Calculated properties

Compound, Symmetry, Case, Functional, Remark, Result
Ti3MnCr4, Im-3m, -, r2SCAN, -, density of states within about 0.4 eV of the Fermi level 1.380 states/eV per atom
In4Al2NP5, Pm, "Ge substituting for Al (site 2 of 2), 1 in 4", PBEsol, -, substitution energy 1.39 eV
Zr2ZnN, Cmcm, -, LDA, doubtful: it includes the strain energy of another functional's geometry, formation energy -1.30 eV/atom
Y3Ir2Ga9, C2/m, "neutral interstitial oxygen atom, 28 atoms/cell", TM, -, density of states within about 0.4 eV of the Fermi level 0.268 states/eV per atom
CaLaRh4In2, P-6m2, "(11-20) surface, slab thickness = 11.3 Å", PBEsol, -, work function 3.63 eV
Lu2MoWN6, R3, -, vdW-DF-cx, doubtful: it includes the strain energy of another functional's geometry, energy of mixing from LuWN3 and LuMoN3 in the R3c structure 2.051 meV/atom
TaRhCuNi3, R3m, -, rMS-RPBEl, -, density of states within about 0.4 eV of the Fermi level 0.937 states/eV per atom; energy of mixing from TaRhNi4 and TaRhCu4 in the F-43m structure 11.75 meV/atom
Ti4InC2P, P-6m2, "substitutional scandium impurity at the titanium site (site 2 of 2), 1 out of 16", r2SCAN, -, lattice constant a 3.172 Å; lattice constant c 12.86 Å; mean distance from the doped site to its 3 nearest neighbours 2.247 Å; change in volume per atom 1.295 %
Co6CuAg2Al6, Fmmm, -, BEEF-vdW, doubtful: it includes the strain energy of another functional's geometry, formation energy -0.18 eV/atom
Ga2SiTe, I-42d, -, PET-OMat-S+D3(BJ) (machine-learned potential), -, elastic constant C44 38.26 GPa; highest zone-centre vibration of the computed cell 404.1 cm⁻¹; Poisson's ratio (Hill average) 0.264; longitudinal speed of sound in a polycrystal 4.388 km/s; transverse speed of sound in a polycrystal 2.486 km/s; elastic Debye temperature 278.9 K
Sb4TeSe5, Cm, -, rev-vdW-DF2, -, formation energy -0.25 eV/atom
Ba2Nb2O7, Cmc2_1, "substitutional tin impurity at the niobium site (6-fold site), 1 out of 8", r2SCAN, -, substitution energy 6.71 eV